First-principles data

ZrTaVSi6 in P2 by DFT (PBEsol) => compression modulus 171 GPa
RbCdInBr6 in P312 by DFT (PBEsol) => compression modulus 14 GPa
MgHfPtZn in F-43m by hybrid DFT (HSE06) => compression modulus 130 GPa
AlSc2In in P4/mmm by PET-OMat-S (machine-learned potential) => compression modulus 67 GPa
BaScCuTe3 in P21/m by DFT (PBEsol) => compression modulus 40 GPa
Mg3Cu6AlGa2 in C2/m by DFT (PBEsol) => compression modulus 99 GPa
VCr in Pm-3m by DFT (PBEsol) => compression modulus 241 GPa
RbCdIrBr4Cl2 in C2 by HISS => compression modulus 17 GPa
Nb2V2GeSi in P4mm by DFT (PBEsol) => compression modulus 201 GPa
CaHfGa in P4/nmm by PET-MAD-S 1.6 (machine-learned potential) => compression modulus 54 GPa
Si5Sn in P3m1 by GFN1-xTB (tight binding) => compression modulus 76 GPa
Ti2NbW3N6 in R3 by DFT (PBEsol) => compression modulus 358 GPa
Na3TaSSe3 in R3m by DFT (PBEsol) => compression modulus 8 GPa
CuGe2Bi3 in Imm2 by PET-MAD-S 1.6 (machine-learned potential) => compression modulus 46 GPa
Zr2TeS in Pmc21 by DFT (PBEsol) => compression modulus 89 GPa
Ir2PtCuAl4 in C222 by DFT (PBEsol) => compression modulus 202 GPa